DFT results

DFT-HSE06 run on tetragonal strontium lead selenide (SrPbSe₂) (P4/mmm, tetragonal), Bi substituting for Pb (BiPb), 1 in every 8 substituted finished: theoretical gap between filled and empty levels = 0.000 eV
DFT-HSE06 run on monoclinic niobium vanadium oxide (NbV₃O₁₀) (Pm, monoclinic) finished: lattice constant a = 4.325 Å, lattice constant b = 3.616 Å, lattice constant c = 11.77 Å, β of the conventional cell = 90.51 °